First-principles data

crystal & space group & case & method & result & expt. \\
\hline
tetragonal Ca1 Ge2 Ir4 Mg2 & I4/mmm & - & r²SCAN & volumetric mass density 11.08 g cm⁻³; cohesive energy 5.17 eV/atom; total DOS at the Fermi energy 0.41 per eV per atom & - \\
trigonal Ba1 Mg1 O8 S2 & P-3 & - & r²SCAN & volumetric mass density 3.63 g cm⁻³; decomposition energy (negative if stable) -3 meV atom⁻¹; cohesive energy 4.99 eV/atom & - \\
tetragonal As1 Co1 Li1 & P4/nmm & - & r²SCAN & volumetric mass density 5.43 g cm⁻³; decomposition energy (negative if stable) -8 meV atom⁻¹; total DOS at the Fermi energy 0.54 per eV per atom & - \\
cubic Br1 K3 O1 & Pm-3m & - & PBE & volumetric mass density 2.41 g cm⁻³; decomposition energy (negative if stable) -5 meV atom⁻¹; cohesive energy 2.75 eV/atom & - \\
ilmenite-type CoTiO$_{3}$ & - & - & r2SCAN+U & volumetric mass density 4.97 g cm⁻³; decomposition energy (negative if stable) -5 meV atom⁻¹ & density = 5 g/cm³ \\
hexagonal Hg1 Rh2 U3 Zn3 & P-62m & - & r²SCAN & volumetric mass density 12.15 g cm⁻³; decomposition energy (negative if stable) 20 meV atom⁻¹; cohesive energy 3.92 eV/atom; total DOS at the Fermi energy 0.81 per eV per atom & - \\
cubic Be4 F12 Li1 Na3 & Ia-3 & - & r2SCAN+rVV10 & volumetric mass density 3.04 g cm⁻³; decomposition energy (negative if stable) 44 meV atom⁻¹; cohesive energy 4.88 eV/atom & - \\
cubic Eu3 Ga4 Ni4 & I-43m & - & PBE & volumetric mass density 7.71 g cm⁻³; decomposition energy (negative if stable) -20 meV atom⁻¹; cohesive energy 3.71 eV/atom; total DOS at the Fermi energy 0.83 per eV per atom & - \\
trigonal Co2 Ta2 Te4 Ti1 & P-3m1 & - & r2SCAN+rVV10 & volumetric mass density 7.95 g cm⁻³; decomposition energy (negative if stable) 42 meV atom⁻¹; cohesive energy 5.07 eV/atom; total DOS at the Fermi energy 0.23 per eV per atom & - \\
huntite-type YSc$_{3}$(BO$_{3}$)$_{4}$ & - & - & r²SCAN & volumetric mass density 3.53 g cm⁻³; decomposition energy (negative if stable) 18 meV atom⁻¹; cohesive energy 7.03 eV/atom & - \\
BaOsNbO6 & P312 & - & r2SCAN+rVV10 & volumetric mass density 6.23 g cm⁻³; decomposition energy (negative if stable) 88 meV atom⁻¹; cohesive energy 6.23 eV/atom & - \\
CaPd2O4 & Cmcm & no spin & PBE & volumetric mass density 6.36 g cm⁻³; cohesive energy 4.20 eV/atom; total DOS at the Fermi energy 0.50 per eV per atom & - \\
cubic Pa1 S3 Tl1 & Pm-3m & - & r2SCAN+rVV10 & volumetric mass density 6.22 g cm⁻³; decomposition energy (negative if stable) 25 meV atom⁻¹; cohesive energy 5.05 eV/atom & - \\
LiAuI3Br & Pc & - & r2SCAN+rVV10 & volumetric mass density 5.83 g cm⁻³; decomposition energy (negative if stable) 48 meV atom⁻¹; cohesive energy 2.44 eV/atom & - \\
hexagonal B6 Np1 U1 W1 & P6mm & - & r²SCAN & volumetric mass density 12.89 g cm⁻³; decomposition energy (negative if stable) 59 meV atom⁻¹; cohesive energy 6.62 eV/atom; total DOS at the Fermi energy 0.55 per eV per atom & - \\
trigonal Ca1 O6 Ta2 & P-31m & - & r²SCAN & volumetric mass density 6.91 g cm⁻³; decomposition energy (negative if stable) 46 meV atom⁻¹; cohesive energy 7.14 eV/atom & - \\
trigonal Cl2 Fe4 K4 O7 & P-3 & - & PBE & volumetric mass density 2.65 g cm⁻³; decomposition energy (negative if stable) 31 meV atom⁻¹; cohesive energy 4.35 eV/atom & - \\
rhombohedral Co2 S3 & R-3c & - & r²SCAN & volumetric mass density 5.10 g cm⁻³; decomposition energy (negative if stable) 23 meV atom⁻¹; cohesive energy 4.16 eV/atom & Co2 S3 (phase not stated): density = 4.8 g/cm³ \\
KAgCaF6 & R-3 & - & r²SCAN & volumetric mass density 3.23 g cm⁻³; decomposition energy (negative if stable) 114 meV atom⁻¹; cohesive energy 3.82 eV/atom & - \\
trigonal Ca2 P2 Sr1 & P-3m1 & - & r2SCAN+rVV10 & volumetric mass density 2.69 g cm⁻³; decomposition energy (negative if stable) -39 meV atom⁻¹; cohesive energy 4.04 eV/atom & - \\
TiCl3 & Pmmn & no spin & r2SCAN+rVV10 & volumetric mass density 2.71 g cm⁻³; cohesive energy 4.19 eV/atom & TiCl3 (hexagonal): density = 2.64 g/cm³ (298 K); TiCl3 (phase not stated): cohesive energy = 3.93 eV per atom (heats of formation) \\
orthorhombic Co1 Re1 Si1 & Imma & - & r²SCAN & volumetric mass density 13.07 g cm⁻³; cohesive energy 5.90 eV/atom; total DOS at the Fermi energy 0.501 per eV per atom & - \\
cubic Ga1 Pd1 & Pm-3m & - & PBE & volumetric mass density 9.68 g cm⁻³; cohesive energy 3.73 eV/atom; total DOS at the Fermi energy 0.32 per eV per atom & - \\
tetragonal F8 Hf1 Li2 Mn1 & I-4 & - & r2SCAN+U & volumetric mass density 5.12 g cm⁻³; decomposition energy (negative if stable) -8 meV atom⁻¹ & - \\
hexagonal Cs1 H1 & P6$_{3}$/mmc & - & r²SCAN & volumetric mass density 2.83 g cm⁻³; decomposition energy (negative if stable) 42 meV atom⁻¹; cohesive energy 1.73 eV/atom & Cs1 H1 (Fm-3m): cohesive energy = 82 kcal/mol; Cs1 H1 (rock salt, Fm-3m): density = 3.42 g/cm³ (direct determination) \\
FeReSiO7 & R3 & - & r2SCAN+U & volumetric mass density 3.81 g cm⁻³ & - \\
tetragonal C2 F1 O4 Rb1 & P4/mbm & - & r²SCAN & volumetric mass density 2.29 g cm⁻³; decomposition energy (negative if stable) 41 meV atom⁻¹; cohesive energy 5.23 eV/atom & - \\
rhombohedral I2 Sc2 Te1 & R-3m & - & r2SCAN+rVV10 & volumetric mass density 5.16 g cm⁻³; cohesive energy 4.09 eV/atom; total DOS at the Fermi energy 0.52 per eV per atom & - \\
trigonal Fe2 Si1 & P-3m1 & - & PBE & volumetric mass density 7.17 g cm⁻³; decomposition energy (negative if stable) -1 meV atom⁻¹; cohesive energy 5.18 eV/atom; total DOS at the Fermi energy 0.33 per eV per atom & Fe2 Si1 (phase not stated): density = 7 g/cm³ \\
cubic Li3 Te1 & Fm-3m & - & PBE & volumetric mass density 3.08 g cm⁻³; decomposition energy (negative if stable) 244 meV atom⁻¹; cohesive energy 2.35 eV/atom; total DOS at the Fermi energy 0.71 per eV per atom & - \\
tetragonal Rb3 Se4 Ta1 & P-42$_{1}$c & - & PBE & volumetric mass density 4.10 g cm⁻³; decomposition energy (negative if stable) -196 meV atom⁻¹; cohesive energy 3.75 eV/atom & - \\
orthorhombic Ni1 Sn6 Y2 & Cmmm & - & r²SCAN & volumetric mass density 7.23 g cm⁻³; decomposition energy (negative if stable) -10 meV atom⁻¹; cohesive energy 4.10 eV/atom; total DOS at the Fermi energy 0.32 per eV per atom & - \\